Simulation summary

rev-vdW-DF2 run on O* on Cu(100), least strongly bound atom of the O adlayer (5.1 nm⁻², 3 per cell), lowest-energy site, other adatoms remaining on the surface finished: perpendicular height of oxygen measured from the outermost atoms of the clean surface = 0.90 Å, closest oxygen–copper contact distance = 1.90 Å, nearest-neighbor O–O distance between this atom and the rest of the layer = 3.61 Å, net Bader charge of O = -0.98 e
rev-vdW-DF2 run on subsurface interstitial O under the ferromagnetic Ni(100) surface, 1.8 O atoms/nm², most stable site 2.15 to 4.3 Å deep finished: perpendicular height of oxygen measured from the outermost atoms of the clean surface = -3.36 Å, closest oxygen–nickel contact distance = 1.89 Å, net Bader charge of O = -0.98 e, net change in the slab magnetic moment = 0.0 μ_B
rev-vdW-DF2 run on transition state for inward diffusion of O at RhAl(110) with mixed Al/Rh termination, between the most favorable on-surface site and the most favorable site in the first 2.15 Å below the surface, 1.3 O atoms/nm² finished: perpendicular height of oxygen measured from the outermost atoms of the clean surface = -1.33 Å, closest oxygen–aluminum contact distance = 1.84 Å, closest oxygen–rhodium contact distance = 2.06 Å, net Bader charge of O = -1.44 e